DFT results

Formula; Symmetry; Method; Formation energy [eV/atom]
hexagonal TaHfB4; P6/mmm; DFT (r2SCAN); -0.88
SrPtP; P63/mmc; TPSS; -1.05